Ag$_{2}$GaInSe$_{4}$ (102) surface [I-4] by DFT (r2SCAN) -> surface energy γ 0.39 J m⁻²
Ag$_{17}$In$_{9}$ [Cm], $\mathrm{H_{i}}$ center by DFT (r2SCAN) -> H binding energy (one added atom) -0.81 eV, ΔV$_{rel}$(H_i) 7.5 Å3, net spin moment change of the simulation cell after inserting one hydrogen atom 0.00 Bohr magnetons
P$_{16}$Pt$_{16}$WY$_{15}$ [Fmm2] by DFT (r2SCAN) -> enthalpy of formation -1.41 eV/atom
In15GaTe8S16 [Cm] by HSEsol -> volume 30.7 A^3/atom